DFT results

Task: estimate the PBEsol result for the solute Ag on the (111) surface of Ir (Fm-3m) (unreconstructed, with the B step (close-packed, with a triangular microfacet), on the vicinal (332) surface with terraces 12.5 Å wide, one Ag per 8.1 Å of step, with Ag as an adatom on the terrace, in an hcp hollow) (remark: not checked against measurements; on a coarse k-mesh).
Answer: relative energy ΔE with respect to the preferred terrace adatom site 0.05 eV